Computed values

gaseous SbCl2(NEtMe), name: dichloro(ethylmethylamido)antimony | G0W0@ωB97X-D3(BJ)//ωB97X-D3(BJ) (remark: not checked against measurements) | negative of the energy of occupied level 14 relative to vacuum, counted from the highest, degenerate levels grouped 18.0 eV | negative of the energy of occupied level 15 relative to vacuum, counted from the highest, degenerate levels grouped 20.1 eV | negative of the energy of occupied level 16 relative to vacuum, counted from the highest, degenerate levels grouped 22.2 eV | negative of the energy of occupied level 17 relative to vacuum, counted from the highest, degenerate levels grouped 24.3 eV | negative of the energy of occupied level 18 relative to vacuum, counted from the highest, degenerate levels grouped 24.3 eV | negative of the energy of occupied level 19 relative to vacuum, counted from the highest, degenerate levels grouped 25.1 eV
gaseous Sb(OMe)3, name: trimethoxoantimony | G0W0@ωB97X-D3(BJ)//ωB97X-D3(BJ) (remark: not checked against measurements) | negative of the energy of occupied level 14 relative to vacuum, counted from the highest, degenerate levels grouped 18.3 eV | negative of the energy of occupied level 15 relative to vacuum, counted from the highest, degenerate levels grouped 22.0 eV | negative of the energy of occupied level 16 relative to vacuum, counted from the highest, degenerate levels grouped 22.5 eV | negative of the energy of occupied level 17 relative to vacuum, counted from the highest, degenerate levels grouped 30.2 eV | negative of the energy of occupied level 18 relative to vacuum, counted from the highest, degenerate levels grouped 30.9 eV
gaseous GaCl2(iPr-amd), name: dichloro(N,N'-diisopropylacetamidinato)gallium | G0W0@ωB97X-D3(BJ)//ωB97X-D3(BJ) (remark: not checked against measurements) | negative of the energy of occupied level 14 relative to vacuum, counted from the highest, degenerate levels grouped 15.6 eV | negative of the energy of occupied level 15 relative to vacuum, counted from the highest, degenerate levels grouped 16.0 eV | negative of the energy of occupied level 16 relative to vacuum, counted from the highest, degenerate levels grouped 17.0 eV | negative of the energy of occupied level 17 relative to vacuum, counted from the highest, degenerate levels grouped 17.4 eV | negative of the energy of occupied level 18 relative to vacuum, counted from the highest, degenerate levels grouped 18.2 eV | negative of the energy of occupied level 19 relative to vacuum, counted from the highest, degenerate levels grouped 19.3 eV
gaseous Ga(NEtMe)3, name: tris(ethylmethylamido)gallium | G0W0@ωB97X-D3(BJ)//ωB97X-D3(BJ) (remark: not checked against measurements) | negative of the energy of occupied level 14 relative to vacuum, counted from the highest, degenerate levels grouped 15.4 eV | negative of the energy of occupied level 15 relative to vacuum, counted from the highest, degenerate levels grouped 15.9 eV | negative of the energy of occupied level 16 relative to vacuum, counted from the highest, degenerate levels grouped 16.7 eV | negative of the energy of occupied level 17 relative to vacuum, counted from the highest, degenerate levels grouped 19.0 eV | negative of the energy of occupied level 18 relative to vacuum, counted from the highest, degenerate levels grouped 19.5 eV | negative of the energy of occupied level 19 relative to vacuum, counted from the highest, degenerate levels grouped 21.4 eV
gaseous BCl3(OMe2), name: trichloro(dimethyl ether)boron | G0W0@ωB97X-D3(BJ)//ωB97X-D3(BJ) (remark: not checked against measurements) | negative of the energy of occupied level 14 relative to vacuum, counted from the highest, degenerate levels grouped 23.4 eV | negative of the energy of occupied level 15 relative to vacuum, counted from the highest, degenerate levels grouped 24.5 eV | negative of the energy of occupied level 16 relative to vacuum, counted from the highest, degenerate levels grouped 24.7 eV | negative of the energy of occupied level 17 relative to vacuum, counted from the highest, degenerate levels grouped 24.9 eV | negative of the energy of occupied level 18 relative to vacuum, counted from the highest, degenerate levels grouped 25.7 eV | negative of the energy of occupied level 19 relative to vacuum, counted from the highest, degenerate levels grouped 34.5 eV
gaseous SiMe3(iBu), name: isobutyltrimethylsilane | G0W0@ωB97X-D3(BJ)//ωB97X-D3(BJ) (remark: not checked against measurements) | negative of the energy of occupied level 14 relative to vacuum, counted from the highest, degenerate levels grouped 21.8 eV | negative of the energy of occupied level 15 relative to vacuum, counted from the highest, degenerate levels grouped 22.2 eV | negative of the energy of occupied level 16 relative to vacuum, counted from the highest, degenerate levels grouped 22.9 eV | negative of the energy of occupied level 17 relative to vacuum, counted from the highest, degenerate levels grouped 25.2 eV
gaseous AlF3(thf), name: trifluoro(tetrahydrofuran)aluminium | G0W0@ωB97X-D3(BJ)//ωB97X-D3(BJ) (remark: not checked against measurements) | negative of the energy of occupied level 14 relative to vacuum, counted from the highest, degenerate levels grouped 18.6 eV | negative of the energy of occupied level 15 relative to vacuum, counted from the highest, degenerate levels grouped 19.0 eV | negative of the energy of occupied level 16 relative to vacuum, counted from the highest, degenerate levels grouped 21.2 eV | negative of the energy of occupied level 17 relative to vacuum, counted from the highest, degenerate levels grouped 21.4 eV | negative of the energy of occupied level 18 relative to vacuum, counted from the highest, degenerate levels grouped 25.4 eV | negative of the energy of occupied level 19 relative to vacuum, counted from the highest, degenerate levels grouped 26.5 eV